r2SCAN+U gives Y3FeO6 (space group Cmc21) an electron density of states mass of 12 m_e, an effective density of conduction states at 300 K of 1.1e+21 per cm³, a distance to the next conduction band of its spin of 0.00 eV, a distance to the conduction bottom of the other spin of 1.50 eV, a hole mass of 7.4 m_e and a hole density of states mass of 5.2 m_e.

r2SCAN meta-GGA gives Sr₂Ir₄GeAs₃ (space group P-4m2) an elastic constant (C11) of 206 GPa, an elastic constant (C12) of 104 GPa, an elastic constant (C13) of 107 GPa, an elastic constant (C33) of 226 GPa, an elastic constant (C44) of 67.3 GPa and an elastic constant (C66) of 56.0 GPa.

r2SCAN+U+rVV10 shifted to the HSE06 gap gives barium manganese chloride (BaMnCl₆) (space group C2/c) a refractive index at long wavelengths of 2.11, an electronic permittivity of 4.45, a refractive index at 589 nm of 2.57, a birefringence at long wavelengths of 0.059, a birefringence at 589 nm of 0.402 and an onset of direct absorption at 1 per μm of 1.98 eV.

r2SCAN+rVV10 gives lithium mercury plutonium chloride (Li₂HgPuCl₈) (space group P2/m) a nearest neighbours (Hg–Cl) of 2.44 Å, a nearest neighbours (Pu–Cl) of 2.56 Å and a nearest neighbours (Li–Cl) of 2.58 Å.